First-principles data

Q: What does DFT (r2SCAN) give for the (010) face of Lu2O2(O2) (C2/m) (LuO2 termination above LuO2)?
A: The energy of occupied surface states above the valence band maximum is 0.42 eV, the empty surface state depth below EC is 0.76 eV and the scalar surface stress ½ Tr f (positive if tensile) is 0.9 N/m.

Task: estimate the r2SCAN+U+rVV10 result for a CdI2-type vanadium diiodide(10-13) slab (P-3m1) (I termination above I, V and I).
Answer: energy of occupied surface states above the valence band maximum 0.21 eV, empty surface state depth below EC 0.22 eV and scalar surface stress ½ Tr f (positive if tensile) 0.1 N/m

Q: What does DFT (r2SCAN) give for a Mg3PdO2(BO3)2(11-1) slab (C2/m) (O termination above 2 O)?
A: The energy of occupied surface states above the valence band maximum is 0.58 eV, the empty surface state depth below EC is 0.64 eV and the scalar surface stress ½ Tr f (positive if tensile) is 0.4 N/m.

Task: estimate the DFT (r2SCAN) result for a Ba3Y2Cu2PtO10(100) slab (C2/m) (YO2 termination above O).
Answer: energy of occupied surface states above the valence band maximum 0.55 eV and scalar surface stress ½ Tr f (positive if tensile) 0.0 N/m